{"formula": "OH-terminated m-ZrO2(-111) (4.5 bridging OH nm⁻²)", "case": "surface O atom (bonded to Zr, and to Al of the adsorbate; accepting an H bond from O; 0.3 Å above the adsorbate-free surface's top heavy atom) beside the adsorbed product of the step O-H* + AlMe2Cl → O-AlMeCl* + CH4, at a coverage of 0.75/nm²", "xc": "PBEsol ΔSCF on r²SCAN+rVV10 geometries", "remark": "its lab check passed, but had no case like this; the product may have lower forms", "core-level O 1s binding energy (from the vacuum level of the adsorbate-free surface, calibrated to one measured line) [eV]": 534.24, "core-level O 1s binding-energy shift (relative to the substrate's own line) [eV]": -0.59}
{"formula": "Zr at the (11-24)[1-100] symmetric tilt grain boundary in hcp Ru", "case": "substituting on the most open Ru site, one solute atom per 0.65 nm²", "xc": "DFT-r2SCAN", "remark": "this method missed its lab check", "segregation energy from a substitutional site in bulk Ru (negative if bound) [eV]": -1.13}
{"formula": "IGZO (InGaZnO4)", "sg": "#10", "case": "W atom occupying an In lattice site, Ga and Zn ordered in rows, charge +1, spin 1, on the In site with 6 O at a mean 2.19 Å, about C2h symmetry, nucleus: O with 1 W at 2.02 Å, 1 Zn at 2.04 Å and 2 In at 2.19 to 2.25 Å, 2.02 Å from the atom with the most spin, mean of 4 alike", "xc": "DFT-HSE06", "remark": "sensitive to the k-mesh", "principal ¹⁷O hyperfine value (smallest in size) [MHz]": 1.40, "principal ¹⁷O hyperfine value (middle in size) [MHz]": 2.43, "principal ¹⁷O hyperfine value (largest in size) [MHz]": -6.23, "core-polarization part of the isotropic ¹⁷O hyperfine coupling [MHz]": 0.41}
{"formula": "Si52N56H16 supercell representing Si-rich amorphous SiN:H with 13 at% H", "case": "reaction Si-Si + NH3 → Si-NH2 + H-Si of one molecule with one Si-Si bond, at one 2.37 Å bond picked as typical, with the attacked Si bonded to 2 N and 2 Si, and the leaving Si to 1 H, 2 N and 1 Si at angles of 100°, 114° and 119° to the bond, at the transition state", "xc": "r²SCAN+rVV10", "remark": "the glass is a bond-switching model; other bonds change too; the highest of 2 saddles; a higher saddle may lie on the way", "Bader charge of the attacked Si [e]": 1.95, "Bader charge of the leaving Si [e]": 1.98, "Bader charge of the molecule's N [e]": -1.77, "Bader charge of the transferred H [e]": 0.07}
{"formula": "monoclinic hafnium oxide", "case": "S atom occupying an O lattice site next to a Zr atom occupying a Hf lattice site, charge +1, spin 1/2, on the O site with 3 Hf at a mean 2.08 Å, about C1 symmetry, nucleus: Hf with 6 O at 2.05 to 2.25 Å and 1 S at 2.43 Å, 2.43 Å from the atom with the most spin", "xc": "DD-PBE0 on HSE06 geometries", "remark": "this charge is never the stable one; the isotropic part lacks core polarization", "isotropic ¹⁷⁷Hf hyperfine coupling a [MHz]": 8.71, "axial ¹⁷⁷Hf hyperfine coupling b (A∥ = a + 2b) [MHz]": 3.16}
{"formula": "CuBr (bulk)", "sg": "F-43m", "case": "etch reaction CuBr(s) + NH3(g) → CuBr(NH3)(g)", "xc": "r²SCAN+rVV10", "overall reaction energy per atom removed [eV]": 0.60}
{"formula": "beta-silicon nitride", "case": "Ge atom occupying a Si lattice site next to Si on the N site, global-minimum configuration found for each charge state", "xc": "DD-r²SCAN", "remark": "not checked against measurements", "relaxation volume (charge -1, Fermi level at the valence band top) [Å³]": 12.5, "relaxation volume (charge -1, Fermi level at the conduction band bottom) [Å³]": 10.3, "slope of the formation energy with tensile biaxial strain in the (001) plane (charge -1, Fermi level at the valence band top) [meV/%]": -279, "slope of the formation energy with tensile strain under uniaxial stress along [100] (charge -1, Fermi level at the valence band top, minimum over orientations) [meV/%]": -242, "slope of the formation energy with tensile strain under uniaxial stress along [100] (charge -1, Fermi level at the valence band top, maximum over orientations) [meV/%]": 124}
{"formula": "the reaction Mo(C6H6)2(g) + 15 O2(g) → Mo(s) + 12 CO2(g) + 6 H2O(g)", "xc": "RPBE//rev-vdW-DF2", "remark": "this method missed its lab check, putting depositions too far uphill", "electronic reaction energy [eV]": -62.42, "reaction free energy with each gas at 1 bar (200 °C) [eV]": -63.18, "reaction free energy with each gas at 1 bar (300 °C) [eV]": -63.43, "reaction free energy with each gas at 1 bar (400 °C) [eV]": -63.70}
{"formula": "I2/RhSi(011) (MnP-type, b < a < c setting, Si-terminated) with 8.8 Cl/nm² preadsorbed", "case": "1.58 nm² of surface per periodic cell", "xc": "rev-vdW-DF2", "net Bader charge on the adsorbate [e]": 0.02, "work function change on adsorption [eV]": 0.10, "highest harmonic wavenumber of the adsorbate [cm-1]": 134}
{"formula": "wurtzite AlN", "sg": "P63mc", "case": "C on N's site next to O on N's site, charge 0, Cs symmetry, atom: the defect's O, with 4 Al as neighbours", "xc": "DFT-r2SCAN", "on-site force constant (stiffest axis, with all other atoms held) [eV/Å²]": 13.9, "on-site force constant (middle axis, with all other atoms held) [eV/Å²]": 13.6, "on-site force constant (softest axis, with all other atoms held) [eV/Å²]": 11.1}
{"formula": "Hf0.5Zr0.5O2/SiO2/(001) Si heterostructure", "case": "Hf atom (bonded to 5 O at 1.91 to 2.18 Å; 3.5 Å from the defect's centre; 2.8 Å into the amorphous Hf0.5Zr0.5O2 from the SiO2/Hf0.5Zr0.5O2 interface nearest the channel's lower face) at interstitial H (charge +1; 1.0 Å into the amorphous Hf0.5Zr0.5O2 from the SiO2/Hf0.5Zr0.5O2 interface nearest the channel's lower face) in a stack", "xc": "r²SCAN ΔSCF on HSE06 geometries", "remark": "atoms' shifts narrowly missed their lab check; one small model of the interface; without the defect, a final state kept from drawing electrons into an empty level; a final state kept from drawing electrons into an empty level; the frozen core made Hf's shifts 21% too large in test molecules", "core-level Hf 4f binding-energy shift (relative to the same atom without the defect) [eV]": 0.19}
{"formula": "perovskite-type SrTiO3/SrHfO3 superlattice with (001) interfaces", "case": "1/3 period, free-standing, monoclinic Pc, a_pc ≤ b_pc, one domain at 0 K, constant strain", "xc": "r²SCAN+rVV10 with PBEsol's Born charges and ε∞", "remark": "not checked against measurements; the cell is polar, so this may be a frozen ferroelectric's response; omits the quantum motion that keeps real SrTiO3 non-polar", "permittivity between fields of ±1 MV/cm (normal to the layers)": 33.9, "polarization induced by 1 MV/cm (normal to the layers, in the stiffer sense) [μC/cm²]": 2.91, "energy density stored at 1 MV/cm (normal to the layers, in the stiffer sense) [J/cm³]": 1.45, "polarization induced by 1 MV/cm (normal to the layers, in the softer sense) [μC/cm²]": 2.92, "energy density stored at 1 MV/cm (normal to the layers, in the softer sense) [J/cm³]": 1.46}
{"formula": "amorphous In-Ga-Zn oxide (In:Ga:Zn = 3:2:1)", "case": "In atom (neighbours O at 2.05, 2.07, 2.14, 2.16 and 2.28 Å; nearest metal Ga at 2.85 Å; 2.43 Å from the defect) at an O vacancy (charge +2; the missing O was bonded to 4 In; nearest metals In at 2.4 Å, In at 2.4 Å, In at 2.6 Å, In at 2.7 Å and Ga at 3.3 Å)", "xc": "HSE06 ΔSCF on r²SCAN geometries", "remark": "not checked against measurements; a learned potential made the glass; includes a lasting rearrangement of the glass; without the cell's charged background, about 0.2 eV higher per unit of positive charge", "core-level In 3d binding-energy shift (relative to its element's mean in the defect-free film) [eV]": 0.45}
{"formula": "bare Ge(100), with buckled dimers (p(2×2))", "case": "N atom (bonded to 2 H and N) of intact adsorbed N2H4, coverage 0.78 per nm²", "xc": "r²SCAN on r²SCAN+rVV10 geometries", "remark": "less sure, as electrons probably drifted into a level that the hole pulls down", "Bader charge of N (with the core hole, counting its charge) [e]": -0.91, "adsorbate's gain of Bader electrons with the core hole (which overstates the charge transfer)": 0.33}
{"formula": "Si(111), with one OH on each top Si atom", "case": "ordered monolayer of the silanetriol C12H28O3Si (O-H* + R-Si(OH)3 → O-Si(OH)2R* + H2O, R = dodecyl), 3.91 molecules per nm², 2 per cell", "xc": "r²SCAN+rVV10 on rev-vdW-DF2 geometries", "remark": "this kind of calculation missed its lab check; such changes were mostly too negative; the silanes aren't cross-linked", "change in work function on coating (the step in the vacuum level, with no band bending) [eV]": 0.67}
{"formula": "the reactant complex of the gas-phase ligand exchange TiH2Cl2 + AlH3 → TiH3Cl + AlH2Cl", "case": "singlet", "xc": "PW6B95-D3(BJ)//ωB97X-D3(BJ)", "remark": "not checked against measurements", "enthalpy at 298 K relative to the separated reactants [kJ/mol]": -159.8}